Relaxed structures from a DFT study of interstitial O at the ⟨100⟩ edge dislocation in W (Im-3m)

They can include metastable forms and reference structures, such as a clean host or a free molecule. Learned potentials proposed many of the starting structures, and made any amorphous part.

The defect in the perfect supercell (OW252), relaxed in PBEsol with the first 42 atoms held:
253
Lattice="22.0824 0 0 11.0412 20.0759 0 0 0 8.9226" pbc="T T T"
W 12.619 0 0
W 12.619 4.461 0
W 11.041 6.692 0
W 14.196 6.692 0
W 9.464 8.923 0
W 12.619 8.923 0
W 15.773 8.923 0
W 7.887 11.153 0
W 22.082 13.384 0
W 25.237 13.384 0
W 23.66 15.615 0
W 12.619 2.231 2.231
W 12.619 6.692 2.231
W 11.041 8.923 2.231
W 14.196 8.923 2.231
W 6.309 11.153 2.231
W 18.928 11.153 2.231
W 23.66 13.384 2.231
W 26.814 13.384 2.231
W 25.237 15.615 2.231
W 23.66 17.845 2.231
W 12.619 0 4.461
W 12.619 4.461 4.461
W 11.041 6.692 4.461
W 14.196 6.692 4.461
W 9.464 8.923 4.461
W 12.619 8.923 4.461
W 15.773 8.923 4.461
W 7.887 11.153 4.461
W 22.082 13.384 4.461
W 25.237 13.384 4.461
W 23.66 15.615 4.461
W 12.619 2.231 6.692
W 12.619 6.692 6.692
W 11.041 8.923 6.692
W 14.196 8.923 6.692
W 6.309 11.153 6.692
W 18.928 11.153 6.692
W 23.66 13.384 6.692
W 26.814 13.384 6.692
W 25.237 15.615 6.692
W 23.66 17.845 6.692
W 6.35 -0.002 0
W 9.476 0.001 0.001
W 15.763 0.002 0.003
W 18.889 -0.002 0.003
W 4.745 2.247 0.001
W 7.896 2.234 0
W 11.044 2.233 0
W 14.194 2.232 0.001
W 17.343 2.234 0.002
W 20.497 2.246 0.004
W 6.317 4.47 0
W 9.468 4.465 0
W 15.771 4.465 0.001
W 18.921 4.47 0.001
W 4.742 6.708 0.002
W 7.891 6.695 0
W 17.347 6.695 0.001
W 20.496 6.706 0.002
W 23.661 6.712 0
W 6.312 8.926 0
W 18.927 8.927 0.001
W 22.08 8.93 0
W 25.239 8.931 0
W 11.041 11.15 0.001
W 14.196 11.15 0.002
W 17.351 11.152 0.001
W 20.506 11.154 0.001
W 23.66 11.157 0
W 26.814 11.155 0
W 9.463 13.379 0.002
W 12.618 13.38 0.002
W 15.775 13.379 0.002
W 18.93 13.38 0
W 28.39 13.382 0.001
W 11.04 15.604 0.003
W 14.2 15.604 0.002
W 17.36 15.6 0.003
W 20.51 15.612 0.001
W 26.809 15.612 0.002
W 29.96 15.6 0.002
W 15.809 17.813 -0.001
W 18.939 17.84 0
W 22.086 17.844 0
W 25.235 17.845 0
W 28.382 17.84 0.001
W 31.51 17.814 0.001
O 1.58 0.55 0.56
W 4.743 -0.001 2.243
W 7.896 0 2.232
W 11.044 0 2.23
W 14.194 0 2.231
W 17.341 -0.001 2.234
W 20.494 -0.001 2.247
W 6.323 2.234 2.231
W 9.47 2.232 2.231
W 15.768 2.233 2.231
W 18.916 2.236 2.232
W 4.739 4.47 2.234
W 7.892 4.466 2.232
W 11.043 4.463 2.231
W 14.195 4.463 2.231
W 17.347 4.466 2.232
W 20.499 4.47 2.234
W 23.66 4.476 2.234
W 6.314 6.697 2.232
W 9.466 6.694 2.231
W 15.772 6.694 2.231
W 18.925 6.697 2.232
W 22.08 6.703 2.233
W 25.241 6.703 2.232
W 7.888 8.925 2.231
W 17.349 8.924 2.231
W 20.504 8.926 2.232
W 23.66 8.93 2.23
W 26.816 8.928 2.232
W 9.464 11.152 2.232
W 12.619 11.152 2.232
W 15.774 11.152 2.231
W 22.082 11.156 2.232
W 25.237 11.156 2.231
W 7.885 13.379 2.233
W 11.04 13.379 2.233
W 14.197 13.379 2.233
W 17.352 13.379 2.233
W 20.506 13.383 2.231
W 9.458 15.605 2.234
W 12.62 15.605 2.24
W 15.78 15.605 2.235
W 18.934 15.61 2.232
W 22.085 15.613 2.231
W 28.387 15.61 2.232
W 11.028 17.831 2.235
W 14.207 17.832 2.233
W 17.361 17.84 2.234
W 20.511 17.843 2.232
W 26.81 17.844 2.233
W 29.958 17.84 2.236
W 3.179 2.265 2.264
W 22.06 2.264 2.263
W 12.616 19.989 2.4
W 6.325 -0.002 4.457
W 9.471 0 4.462
W 15.767 0.001 4.463
W 18.913 0 4.459
W 1.578 2.241 4.468
W 4.744 2.238 4.463
W 7.895 2.234 4.46
W 11.044 2.231 4.461
W 14.194 2.232 4.461
W 17.344 2.234 4.462
W 20.495 2.237 4.465
W 3.155 4.472 4.465
W 6.315 4.466 4.461
W 9.467 4.464 4.462
W 15.771 4.463 4.462
W 18.924 4.466 4.462
W 22.083 4.471 4.464
W 4.735 6.698 4.462
W 7.89 6.695 4.461
W 17.348 6.694 4.462
W 20.503 6.698 4.462
W 23.66 6.704 4.457
W 6.31 8.926 4.461
W 18.926 8.925 4.462
W 22.082 8.929 4.462
W 25.238 8.929 4.462
W 11.041 11.152 4.462
W 14.197 11.151 4.462
W 17.351 11.152 4.462
W 20.504 11.155 4.462
W 23.659 11.156 4.461
W 26.815 11.155 4.462
W 9.462 13.379 4.462
W 12.619 13.379 4.464
W 15.775 13.379 4.462
W 18.93 13.382 4.462
W 28.389 13.382 4.462
W 11.038 15.606 4.466
W 14.2 15.606 4.466
W 17.357 15.609 4.462
W 20.509 15.612 4.462
W 26.811 15.613 4.462
W 29.964 15.61 4.463
W 12.619 17.815 4.49
W 15.784 17.836 4.463
W 18.937 17.841 4.461
W 22.086 17.844 4.461
W 25.235 17.845 4.461
W 28.383 17.842 4.463
W 31.536 17.836 4.465
W 14.214 20.069 4.498
W 33.107 20.069 4.5
W 7.9 0 6.689
W 11.045 0 6.691
W 14.193 0.001 6.692
W 17.338 -0.001 6.691
W 3.169 2.234 6.689
W 6.322 2.237 6.693
W 9.469 2.233 6.692
W 15.769 2.233 6.693
W 18.917 2.237 6.694
W 22.071 2.233 6.692
W 4.739 4.471 6.689
W 7.893 4.467 6.692
W 11.043 4.463 6.692
W 14.195 4.463 6.692
W 17.346 4.467 6.692
W 20.5 4.47 6.691
W 23.661 4.49 6.674
W 6.314 6.698 6.692
W 9.467 6.694 6.692
W 15.771 6.694 6.692
W 18.924 6.698 6.692
W 22.08 6.703 6.692
W 25.241 6.704 6.692
W 7.888 8.925 6.692
W 17.35 8.924 6.692
W 20.503 8.928 6.691
W 23.66 8.93 6.691
W 26.816 8.928 6.691
W 9.464 11.152 6.692
W 12.619 11.152 6.694
W 15.773 11.152 6.693
W 22.082 11.156 6.692
W 25.237 11.156 6.692
W 7.885 13.38 6.692
W 11.04 13.379 6.694
W 14.198 13.379 6.694
W 17.352 13.38 6.693
W 20.506 13.382 6.693
W 9.458 15.606 6.694
W 12.62 15.603 6.694
W 15.781 15.605 6.693
W 18.935 15.609 6.693
W 22.085 15.613 6.692
W 28.386 15.609 6.693
W 11.033 17.836 6.697
W 14.205 17.836 6.697
W 17.369 17.835 6.69
W 20.512 17.843 6.692
W 26.808 17.844 6.693
W 29.951 17.835 6.692
W 12.618 20.057 6.668
W 15.818 20.071 6.679
W 31.504 20.071 6.68
W 1.583 2.392 8.844
W 3.17 4.505 8.919
W 22.068 4.505 8.921
W 12.618 17.796 8.913
W 14.377 20.041 8.889
W 32.944 20.036 8.894

The defect in the perfect supercell (OW252), relaxed in PBEsol with the first 28 atoms held:
253
Lattice="22.0824 0 0 11.0412 20.0759 0 0 0 8.9226" pbc="T T T"
W 9.464 4.461 0
W 7.887 6.692 0
W 11.041 6.692 0
W 15.773 8.923 0
W 20.505 11.153 0
W 23.66 11.153 0
W 22.082 13.384 0
W 11.041 4.461 2.231
W 9.464 6.692 2.231
W 12.619 6.692 2.231
W 26.814 8.923 2.231
W 18.928 11.153 2.231
W 22.082 11.153 2.231
W 20.505 13.384 2.231
W 9.464 4.461 4.461
W 7.887 6.692 4.461
W 11.041 6.692 4.461
W 15.773 8.923 4.461
W 20.505 11.153 4.461
W 23.66 11.153 4.461
W 22.082 13.384 4.461
W 11.041 4.461 6.692
W 9.464 6.692 6.692
W 12.619 6.692 6.692
W 26.814 8.923 6.692
W 18.928 11.153 6.692
W 22.082 11.153 6.692
W 20.505 13.384 6.692
W 3.167 0.007 0.001
W 6.315 0.002 0.001
W 12.615 0.001 0
W 18.88 0.016 0.012
W 4.742 2.237 0.002
W 7.891 2.232 0.001
W 11.041 2.231 -0.001
W 14.191 2.233 0
W 1.605 2.268 0.012
W 3.166 4.476 0
W 6.314 4.463 0
W 12.617 4.462 0
W 18.923 4.472 -0.001
W 22.082 4.473 0.002
W 4.735 6.695 0
W 17.349 6.697 0.001
W 23.662 6.699 0.001
W 6.309 8.922 0
W 9.465 8.919 0
W 12.619 8.92 0
W 18.927 8.925 0
W 22.082 8.927 0
W 25.237 8.924 0.001
W 7.885 11.146 0.001
W 14.198 11.148 0.001
W 26.812 11.15 0
W 9.465 13.373 0.002
W 12.623 13.373 0
W 18.929 13.383 -0.001
W 25.233 13.382 0.001
W 28.381 13.369 0
W 20.505 15.614 0
W 23.655 15.613 0.002
W 26.804 15.608 0.003
W 29.941 15.576 0.013
W 12.666 17.83 0.01
W 22.081 17.845 -0.001
W 25.231 17.843 0.002
W 28.379 17.838 0.004
W 22.142 0.13 0.119
W 31.488 17.715 0.124
W 4.742 0.004 2.233
W 7.891 0 2.231
W 11.041 0 2.23
W 14.19 0.001 2.231
W 17.334 0.002 2.223
W 20.496 0.001 2.235
W 3.168 2.244 2.239
W 6.315 2.234 2.232
W 9.465 2.231 2.231
W 12.616 2.232 2.23
W 15.767 2.235 2.226
W 18.922 2.243 2.23
W 4.738 4.468 2.233
W 7.889 4.463 2.231
W 14.193 4.464 2.23
W 17.346 4.468 2.228
W 20.504 4.476 2.228
W 23.665 4.473 2.232
W 6.31 6.693 2.23
W 15.772 6.695 2.23
W 18.926 6.698 2.23
W 22.083 6.699 2.231
W 25.239 6.699 2.233
W 7.887 8.92 2.231
W 11.042 8.919 2.23
W 14.197 8.921 2.23
W 17.35 8.925 2.23
W 20.504 8.926 2.231
W 23.66 8.925 2.231
W 6.307 11.148 2.233
W 9.463 11.146 2.231
W 12.62 11.147 2.23
W 15.775 11.151 2.231
W 25.235 11.153 2.231
W 7.882 13.372 2.232
W 11.043 13.37 2.228
W 14.2 13.377 2.228
W 17.354 13.381 2.23
W 23.657 13.382 2.231
W 26.809 13.378 2.233
W 12.625 15.602 2.231
W 15.78 15.61 2.226
W 18.93 15.613 2.23
W 22.081 15.614 2.23
W 25.232 15.611 2.232
W 28.378 15.602 2.24
W 11.05 17.845 2.235
W 14.213 17.843 2.223
W 17.356 17.845 2.23
W 20.506 17.845 2.231
W 23.656 17.844 2.231
W 26.804 17.842 2.234
W 1.606 0.015 2.258
W 22.087 2.261 2.251
W 9.461 15.584 2.253
W 29.939 17.831 2.259
W 18.899 0.014 4.435
W 20.501 2.26 4.44
W 11.046 15.586 4.442
W 12.647 17.831 4.435
W 0.009 0.003 4.456
W 3.172 0.003 4.469
W 6.316 0.001 4.461
W 9.465 0 4.462
W 12.615 0 4.461
W 15.763 0.003 4.458
W 1.583 2.243 4.462
W 4.739 2.235 4.466
W 7.89 2.232 4.462
W 11.04 2.231 4.461
W 14.191 2.234 4.46
W 17.337 2.243 4.453
W 3.159 4.468 4.464
W 6.313 4.465 4.462
W 12.617 4.463 4.461
W 15.768 4.467 4.459
W 18.923 4.473 4.459
W 22.083 4.476 4.465
W 4.733 6.695 4.462
W 14.195 6.693 4.461
W 17.348 6.698 4.459
W 20.504 6.699 4.461
W 23.662 6.698 4.462
W 6.309 8.921 4.462
W 9.464 8.919 4.462
W 12.618 8.919 4.461
W 18.928 8.926 4.461
W 22.083 8.926 4.461
W 25.237 8.925 4.462
W 7.885 11.147 4.462
W 11.042 11.146 4.461
W 14.198 11.148 4.46
W 17.352 11.152 4.461
W 26.813 11.15 4.462
W 9.463 13.37 4.465
W 12.623 13.372 4.459
W 15.778 13.378 4.459
W 18.93 13.382 4.461
W 25.233 13.381 4.463
W 28.387 13.377 4.464
W 14.21 15.603 4.453
W 17.355 15.611 4.459
W 20.506 15.614 4.462
W 23.657 15.614 4.462
W 26.807 15.61 4.466
W 29.963 15.602 4.462
W 15.783 17.843 4.458
W 18.931 17.844 4.461
W 22.081 17.845 4.461
W 25.231 17.845 4.462
W 28.375 17.842 4.469
W 31.539 17.843 4.457
W 20.45 0.124 6.571
W 11.096 17.727 6.571
W 1.625 0.017 6.68
W 4.743 0 6.694
W 7.891 0.001 6.693
W 11.041 0 6.692
W 14.191 0.002 6.691
W 17.34 0.006 6.691
W 3.165 2.24 6.692
W 6.315 2.233 6.692
W 9.465 2.231 6.692
W 12.615 2.232 6.691
W 15.764 2.236 6.69
W 22.091 2.247 6.694
W 18.902 2.267 6.68
W 4.737 4.466 6.693
W 7.889 4.462 6.692
W 14.192 4.463 6.691
W 17.34 4.475 6.691
W 20.504 4.473 6.69
W 23.664 4.473 6.693
W 6.311 6.693 6.693
W 15.771 6.696 6.692
W 18.926 6.699 6.69
W 22.084 6.7 6.694
W 25.239 6.698 6.691
W 7.887 8.92 6.692
W 11.042 8.918 6.692
W 14.196 8.922 6.692
W 17.35 8.924 6.692
W 20.505 8.927 6.692
W 23.659 8.925 6.692
W 6.308 11.147 6.691
W 9.463 11.145 6.694
W 12.62 11.146 6.691
W 15.775 11.15 6.692
W 25.235 11.153 6.693
W 7.883 13.373 6.694
W 11.042 13.372 6.69
W 14.206 13.371 6.691
W 17.354 13.382 6.691
W 23.658 13.383 6.693
W 26.81 13.379 6.693
W 9.456 15.6 6.695
W 12.645 15.578 6.68
W 15.782 15.608 6.69
W 18.931 15.613 6.69
W 22.081 15.614 6.692
W 25.232 15.613 6.693
W 28.382 15.606 6.695
W 14.208 17.839 6.688
W 17.356 17.843 6.689
W 20.507 17.844 6.692
W 23.657 17.845 6.694
W 26.804 17.847 6.696
W 29.921 17.827 6.682
O 32.329 18.959 7.814
W 9.464 0 8.922
W 15.762 -0.001 8.92
W 17.342 2.24 8.922
W 20.495 2.247 8.92
W 15.769 4.466 8.921
W 14.194 6.693 8.922
W 20.505 6.7 8.921
W 11.042 11.145 8.921
W 17.352 11.153 8.922
W 15.777 13.379 8.921
W 11.05 15.6 8.92
W 14.204 15.607 8.92
W 17.355 15.613 8.921
W 15.784 17.847 8.919
W 18.931 17.845 8.921

The defect in the perfect supercell (OW252), relaxed in PBEsol with the first 36 atoms held:
253
Lattice="22.0824 0 0 11.0412 20.0759 0 0 0 8.9226" pbc="T T T"
W 12.619 4.461 0
W 14.196 6.692 0
W 12.619 8.923 0
W 15.773 8.923 0
W 7.887 11.153 0
W 17.35 11.153 0
W 22.082 13.384 0
W 25.237 13.384 0
W 23.66 15.615 0
W 12.619 6.692 2.231
W 11.041 8.923 2.231
W 14.196 8.923 2.231
W 6.309 11.153 2.231
W 18.928 11.153 2.231
W 23.66 13.384 2.231
W 26.814 13.384 2.231
W 25.237 15.615 2.231
W 23.66 17.845 2.231
W 12.619 4.461 4.461
W 14.196 6.692 4.461
W 12.619 8.923 4.461
W 15.773 8.923 4.461
W 7.887 11.153 4.461
W 17.35 11.153 4.461
W 22.082 13.384 4.461
W 25.237 13.384 4.461
W 23.66 15.615 4.461
W 12.619 6.692 6.692
W 11.041 8.923 6.692
W 14.196 8.923 6.692
W 6.309 11.153 6.692
W 18.928 11.153 6.692
W 23.66 13.384 6.692
W 26.814 13.384 6.692
W 25.237 15.615 6.692
W 23.66 17.845 6.692
W 12.62 -0.001 0
W 15.77 -0.001 0.002
W 18.917 0.002 0.004
W 7.898 2.23 0.002
W 11.045 2.231 0.001
W 14.196 2.231 0.001
W 17.345 2.233 -0.001
W 3.163 4.477 0.003
W 6.319 4.471 0.001
W 9.469 4.463 0
W 4.735 6.703 0.001
W 7.891 6.697 0.001
W 11.043 6.693 0
W 20.494 6.706 -0.001
W 6.311 8.928 -0.001
W 9.466 8.924 0.001
W 18.925 8.926 0
W 25.238 8.93 0.002
W 14.196 11.15 0
W 11.042 11.151 0
W 20.505 11.155 0
W 23.659 11.157 0
W 26.814 11.156 0
W 12.617 13.376 0.002
W 18.93 13.38 0
W 28.39 13.383 0.001
W 11.037 15.604 0.002
W 17.36 15.601 -0.001
W 26.812 15.614 0.001
W 29.964 15.61 0.001
W 12.611 17.831 0.003
W 25.236 17.845 0
W 28.386 17.843 0.001
W 31.537 17.836 0.003
O 2.362 1.113 1.123
W 7.897 0.002 2.227
W 11.044 -0.001 2.229
W 14.194 0 2.23
W 6.322 2.237 2.231
W 9.469 2.232 2.231
W 12.619 2.231 2.23
W 15.769 2.232 2.23
W 18.916 2.23 2.228
W 22.034 2.246 2.243
W 4.76 4.498 2.243
W 7.896 4.468 2.233
W 11.046 4.463 2.231
W 14.195 4.462 2.23
W 17.346 4.463 2.231
W 20.496 4.47 2.23
W 23.649 4.477 2.228
W 6.32 6.707 2.231
W 9.468 6.694 2.231
W 15.772 6.693 2.23
W 18.923 6.697 2.229
W 22.078 6.703 2.23
W 25.236 6.703 2.233
W 7.889 8.925 2.23
W 17.349 8.924 2.23
W 20.503 8.928 2.232
W 23.659 8.931 2.229
W 26.816 8.93 2.231
W 12.619 11.15 2.231
W 9.464 11.152 2.231
W 15.774 11.151 2.231
W 22.081 11.156 2.231
W 25.236 11.157 2.231
W 7.884 13.38 2.231
W 11.039 13.377 2.231
W 14.196 13.376 2.229
W 17.352 13.379 2.231
W 20.506 13.383 2.23
W 9.453 15.6 2.231
W 12.619 15.604 2.233
W 15.777 15.604 2.23
W 18.932 15.61 2.229
W 22.084 15.614 2.23
W 28.388 15.613 2.232
W 11.013 17.807 2.244
W 14.204 17.831 2.227
W 17.359 17.837 2.228
W 20.509 17.844 2.229
W 26.81 17.843 2.233
W 29.959 17.838 2.233
W 15.821 20.061 2.24
W 28.386 20.074 2.233
W 31.533 20.069 2.234
W 3.214 2.361 2.35
W 12.559 19.946 2.355
W 3.163 0 4.466
W 6.326 -0.002 4.454
W 9.469 -0.001 4.461
W 12.62 0 4.461
W 15.769 -0.001 4.462
W 1.568 2.232 4.466
W 4.761 2.246 4.489
W 7.896 2.234 4.464
W 11.045 2.231 4.461
W 14.195 2.231 4.461
W 17.344 2.232 4.461
W 20.488 2.233 4.454
W 3.158 4.492 4.482
W 6.323 4.474 4.47
W 9.469 4.465 4.463
W 15.771 4.463 4.461
W 18.921 4.465 4.457
W 22.076 4.473 4.461
W 4.737 6.703 4.463
W 7.892 6.698 4.464
W 11.044 6.693 4.462
W 17.347 6.695 4.461
W 20.501 6.699 4.459
W 23.659 6.707 4.458
W 6.311 8.929 4.464
W 9.465 8.923 4.461
W 18.926 8.926 4.461
W 22.081 8.929 4.461
W 25.237 8.929 4.461
W 14.196 11.15 4.461
W 11.041 11.15 4.462
W 20.504 11.155 4.46
W 23.659 11.157 4.461
W 26.814 11.156 4.462
W 9.462 13.378 4.464
W 12.617 13.377 4.462
W 15.774 13.378 4.461
W 18.929 13.382 4.461
W 28.39 13.383 4.462
W 11.036 15.603 4.463
W 14.197 15.601 4.458
W 17.354 15.608 4.458
W 20.509 15.612 4.46
W 26.812 15.613 4.462
W 29.963 15.608 4.464
W 12.615 17.815 4.483
W 15.779 17.833 4.461
W 18.934 17.841 4.456
W 22.084 17.844 4.461
W 25.235 17.845 4.461
W 28.386 17.842 4.463
W 31.532 17.832 4.47
W 29.958 20.073 4.465
W 33.093 20.062 4.489
W 11.044 -0.001 6.692
W 14.194 0 6.692
W 17.344 -0.001 6.692
W 3.164 2.234 6.687
W 6.326 2.233 6.699
W 9.47 2.231 6.692
W 12.619 2.231 6.693
W 15.769 2.231 6.692
W 18.918 2.234 6.689
W 22.054 2.244 6.666
W 4.738 4.474 6.692
W 7.894 4.465 6.696
W 11.044 4.462 6.692
W 14.195 4.462 6.692
W 17.346 4.465 6.69
W 20.491 4.474 6.684
W 23.655 4.49 6.671
W 6.313 6.699 6.695
W 9.468 6.695 6.692
W 15.771 6.694 6.691
W 18.922 6.698 6.69
W 22.077 6.703 6.69
W 25.237 6.706 6.696
W 7.888 8.925 6.693
W 17.349 8.924 6.692
W 20.503 8.928 6.69
W 23.658 8.93 6.692
W 26.816 8.928 6.693
W 9.464 11.151 6.692
W 12.618 11.15 6.692
W 15.773 11.151 6.692
W 22.082 11.156 6.692
W 25.237 11.157 6.692
W 7.885 13.38 6.693
W 11.04 13.378 6.693
W 14.196 13.377 6.691
W 17.352 13.379 6.691
W 20.506 13.383 6.691
W 9.459 15.607 6.695
W 12.618 15.601 6.696
W 15.778 15.603 6.689
W 18.933 15.609 6.69
W 22.085 15.613 6.691
W 28.388 15.611 6.693
W 11.035 17.833 6.692
W 14.2 17.817 6.672
W 17.364 17.833 6.684
W 20.51 17.842 6.69
W 26.811 17.844 6.693
W 29.961 17.841 6.697
W 12.61 20.073 6.687
W 15.802 20.062 6.665
W 18.938 20.073 6.688
W 31.53 20.073 6.7
W 1.522 2.354 8.803
W 14.251 19.957 8.801
W 4.779 2.248 8.911
W 20.494 2.236 8.922
W 15.769 4.463 8.921
W 18.919 4.467 8.921
W 22.056 4.498 8.911
W 17.347 6.694 8.922
W 23.658 6.704 8.921
W 22.08 8.93 8.921
W 9.462 13.378 8.922
W 15.775 13.377 8.922
W 14.197 15.603 8.921
W 20.508 15.613 8.921
W 15.799 17.808 8.91
W 18.937 17.839 8.92
W 22.086 17.844 8.921
W 17.363 20.07 8.918
W 20.511 20.074 8.92
W 33.075 20.057 8.913
